Computed values

| Formula | Space group | Method | Result |
|---|---|---|---|
| monoclinic HgIn4S6 | C2/m, monoclinic | r2SCAN+rVV10 | density ρ 5.87 g/cm³; energy relative to competing phases 105 meV/atom; cohesive energy per atom 3.31 eV/atom; density of states at the Fermi level 0.18 per eV per atom |
| orthorhombic GeOS | I212121, orthorhombic | r²SCAN | density ρ 3.31 g/cm³; energy relative to competing phases 92 meV/atom |
| rhombohedral MoRu3Si4 | R3, rhombohedral | r²SCAN | density ρ 7.99 g/cm³; energy relative to competing phases 62 meV/atom; cohesive energy per atom 5.93 eV/atom; density of states at the Fermi level 0.64 per eV per atom |
| tetragonal Ru2VSi | P4/mmm, tetragonal | r²SCAN | density ρ 9.08 g/cm³; energy relative to competing phases 79 meV/atom; cohesive energy per atom 6.05 eV/atom; density of states at the Fermi level 0.40 per eV per atom |